Computed values

| Formula | Symmetry | Case | Theory | Result | observed |
|---|---|---|---|---|---|
| GdNiIn5 | P4/mmm | - | r2SCAN | mean atomic volume 22.4 Å^3/atom | - |
| indium pyrosilicate | C2/m | - | r2SCAN+rVV10 | incompressibility 173 GPa | - |
| HfSnS3 | Pnma | Ga dopant on a Hf site (GaHf) | the study of a defect (r2SCAN, against HSE06's band edges, with one trapped carrier's self-interaction removed) | formation energy of the defect with the Fermi level at mid-gap, under growth conditions that favour it 0.91 eV | - |
| Y3RuGa3 | C2/m | - | r2SCAN | formation energy -0.69 eV atom⁻¹ | - |
| MnCd4In8Sn3As16 | I-4m2 | - | HSE06 | calculated band gap Eg 0.00 eV | - |
| LuTiSi | P4/nmm | (001) slab | RPBE | hydrogen adsorption energy calculated with the RPBE functional -0.10 eV | - |
| Mn2Pd5Au5 | C2/m | (31-3) slab | r2SCAN | energy of hydrogen adsorption with the regularized-restored SCAN (r²SCAN) functional -0.336 eV; CO adsorption energy (r2SCAN) -1.35 eV; atomic hydrogen adsorption energy minus CO adsorption energy from the r²SCAN meta-GGA 1.01 eV | - |
| PbTiO4 | I41md | - | HSE06 | mean atomic volume 12.0 Å^3/atom | - |
| InGeTe2 | R-3m | (10-11) slab | r2SCAN+rVV10 | surface formation energy 0.41 J m⁻² | - |
| In24SbAs7O56 | C2 | - | HSE06 | calculated band gap in the presence of spin-orbit coupling 2.51 eV | - |
| beta-K2SO4-type dibarium silicate | - | - | HSE06 | calculated minimum direct band gap 6.42 eV; calculated band gap in the presence of spin-orbit coupling 6.42 eV; calculated density 5.43 g/cm^3; decomposition energy ΔEd (compound minus competing phases) -67 meV/atom | density = 5.4 g/cm³ |
| MgInGaTe4 | I-4 | - | r2SCAN+rVV10 | shear modulus μ 16 GPa; Young modulus 42 GPa | - |